{"compound": "Hf3ZrSn4Te16", "system": "2D sheet", "method": "DFT (r2SCAN)", "remark": "doubtful: it includes the strain energy of another functional's geometry", "mixing energy relative to isostructural ZrSnTe4 and HfSnTe4 sheets [meV/atom]": -0.039}
{"compound": "HfZrSn2Te8", "system": "sheet", "method": "PET-OMat-S (machine-learned potential)", "mixing energy relative to isostructural ZrSnTe4 and HfSnTe4 sheets [meV/atom]": -0.163}